Calculations on Sr6Co2C6P5N [Pm] with HSE06 hybrid DFT yield a computed bandgap of 0.76 eV.
In experiments on SnO2 (P42/mnm), the band gap is 3.7 eV (n-type). Calculations on SnO2 [Pnma] with TASK yield a computed bandgap of 3.15 eV.
Calculations on YbOCl [C2/m] with r²SCAN-L (remark: 4f levels left out) yield a computed bandgap of 4.74 eV.
With HSE06@PBE, we obtain for WMoSSe3 [Pm] a computed bandgap of 1.30 eV.
Calculations on CuZnCdInS4 [I-4] with DFT (PBEsol) yield a computed bandgap of 0.52 eV.
Calculations on the (11-20) surface of MgPbSnSe3 [P3m1] (8.3 Å film) with HSE06 hybrid DFT yield a computed bandgap of 1.93 eV.
With HSE06 hybrid DFT, we obtain for YCuPb [P63mc] a computed bandgap of 0.00 eV.
With HSEsol, we obtain for HfTiGe4 [C2/m] a computed bandgap of 0.00 eV.
When bulk YPd3 (Pm-3m) is measured, the band gap is 0 eV (a metal, no gap). Calculations on L12 YPd3(111) [Pm-3m] (11.7 Å thick layer) with DFT (PBEsol) yield a computed bandgap of 0.00 eV.
When KF (Fm-3m) is measured, the band gap is 10.5 eV. With r2SCAN meta-GGA, we obtain for CsCl-type potassium fluoride a computed bandgap of 7.73 eV.
Calculations on TiVAl2(110) [P4/mmm] (3.8 Å thick layer) with r²SCAN+rVV10 yield a computed bandgap of 0.00 eV.
Calculations on Ga2NbPO8 [P-4] with HSE06 hybrid DFT yield a computed bandgap of 6.49 eV.